## barium thallium niobium oxide Ba2TlNbO6 (Fm-3m)
DFT (PBEsol) results
volume: 15 Å³/atom

## strontium zirconium tungsten oxide SrZrWO6 (P312)
hybrid DFT (HSE06) results
density: 5.755 g/cm³
mean distance to the nearest neighbour: 2.010 Å
lattice constant a: 5.370 Å
lattice constant c: 5.300 Å
mean distance from the W site to its 6 nearest neighbours: 1.920 Å

## C2SiZr (Pmc2_1)
DFT (PBEsol) results
volume: 13 Å³/atom

## MnZnSc4Se8 (F-43m)
PET-OMat-S (machine-learned potential) results
remark: without LO-TO splitting
highest zone-center phonon: 290 cm-1

## nickel platinum palladium silicide NiPt2PdSi4 (Pm)
DFT (PBEsol) results
mean distance from the Ni site to its 10 nearest neighbours: 2.564 Å

## GeS6Sn2 (R-3), at 1 GPa
r2SCAN+rVV10 results
volume: 21 Å³/atom

## D022 niobium trialuminide, (110)-plane biaxial strain: +2%
LDA (VWN) results
computed band gap: 0.0 eV
measured: unstrained NbAl3 (tI8 (Al3Ti type), I4/mmm): band gap = 0 eV (a metal, no gap)

## intermetallic NbVPt14 (P-1)
hybrid DFT (HSE06) results
volume: 15 Å³/atom

## silver aluminum gallium telluride Ag4AlGa3Te8 (C2)
OFR2 results
electron effective mass: 0.08 m_e

## Sc3Ag3ReSe8 (R-3m)
PET-OMat-S (machine-learned potential) results
remark: without LO-TO splitting
highest zone-center phonon: 263 cm-1

## lanthanum palladium platinum silicide La4PdPt3Si4 (P1), P1 site ordering
DFT (PBEsol) results
volume: 22 Å³/atom

## niobium indium nitride Nb3InN (Cmcm)
r2SCAN+SOC results
formation energy: -0.6 eV/atom